Calculated properties

r²SCAN predicts that Y3Mg4Ag4 [Immm, orthorhombic] has a bulk modulus K of 59 GPa.
r²SCAN gives Fe2Ni9Ga [P4/mmm, tetragonal] a logarithmic volume derivative of the magnetic moment of 0.60 and a K of 206 GPa.
r²SCAN gives CaGaSi [P63/mmc, hexagonal] an average Bader volume per Ca atom of 14.5 Å^3, an average Bader volume per Ga atom of 23.0 Å^3 and an average Bader volume per Si atom of 26.9 Å^3.
r2SCAN+rVV10 predicts that K3H2At3 [P-1, triclinic] has a NN H–H separation of 0.75 Å, a closest K–H contact distance of 2.78 Å, a closest H–At contact distance of 3.09 Å and a closest K–At contact distance of 3.55 Å.
r2SCAN+rVV10 gives C14H14O3 [P-1, triclinic] an E_hull of 206 meV atom⁻¹, a cohesive energy Ec of 5.00 eV/atom and a crystal density of 1.46 g/cc.
r²SCAN gives TbNiAl2 [Cmcm, orthorhombic] a formation energy from the elements of -0.68 eV/atom.
r2SCAN+U+rVV10 gives CsAgFeCl6 [C2, monoclinic] a formation energy from the elements of -1.14 eV/atom.
r²SCAN gives RbLi6(BO3)2F [Pnma, orthorhombic] an effective mass of electrons of 0.63 m₀.
r²SCAN predicts that AgZn3GaS5 [P1] has a band-gap shift per unit pressure of 57.2 meV/GPa, a calculated bandgap volume deformation potential αV of -4.23 eV, a calculated slope of the minimum direct gap vs. ln(V/V0) of -4.23 eV and a K of 73.8 GPa.
r2SCAN+rVV10 gives CsTbBeSe3 [Cmcm, orthorhombic] a closest Be–Se contact distance of 2.23 Å, a closest Tb–Se contact distance of 2.81 Å and a closest Cs–Se contact distance of 3.60 Å.
r2SCAN+rVV10 shifted to the HSE06 gap predicts that KPaSe2S [P4/mmm, tetragonal] has a calculated absorption onset energy minus bandgap of 0.06 eV, a threshold energy for direct absorption of 10 per micrometer of 1.78 eV, a 589 nm absorption coefficient due to k-conserving transitions of 30 per μm and an ideal solar conversion efficiency of a 0.5 micron thick PV cell without phonon-assisted absorption of 28.6 %.
r2SCAN+rVV10 gives La3GdO [Pm-3m] a 11 component of the elastic stiffness tensor in Voigt notation of 75.9 GPa, a 12 component of the elastic stiffness tensor in Voigt notation of 37.0 GPa and a 44 component of the elastic stiffness tensor in Voigt notation of 37.0 GPa.